DFT results

Compound & Space group & Theory & Result \\
\hline
SrBeI4 & I4_1/a & r²SCAN+rVV10 & average effective mass of the heavier carrier 1.86 m₀; electron–hole mass asymmetry (larger mean mass divided by smaller) 2.73 \\
γ-indium(II) selenide & - & r²SCAN+rVV10 & average effective mass of the heavier carrier 0.30 m₀ \\
Ba2HfO4 & I4/mmm & r²SCAN & average effective mass of the heavier carrier 1.81 m₀; electron–hole mass asymmetry (larger mean mass divided by smaller) 3.24 \\
pyrochlore thallium metaniobate & - & r²SCAN & average effective mass of the heavier carrier 1.07 m₀ \\
yellow-phase caesium tin iodide & - & r²SCAN+rVV10 & average effective mass of the heavier carrier 1.07 m₀ \\
BaPbS2 & Pm & r²SCAN+rVV10 & average effective mass of the heavier carrier 0.43 m₀ \\
MgCuP & Pnma & r²SCAN+rVV10 & average effective mass of the heavier carrier 0.37 m₀ \\
BaPb2S3 & C2/m & r²SCAN+rVV10 & average effective mass of the heavier carrier 0.35 m₀ \\
galena (PbS) & Fm-3m & r²SCAN & average effective mass of the heavier carrier 0.20 m₀ \\
LiHg2GaS4 & I-42m & r²SCAN & average effective mass of the heavier carrier 0.88 m₀ \\
zinc germanium diphosphide & Pmc2_1 & r²SCAN & average effective mass of the heavier carrier 0.38 m₀ \\
orthorhombic germanium(II) sulfide & - & r²SCAN+rVV10 & average effective mass of the heavier carrier 1.04 m₀ \\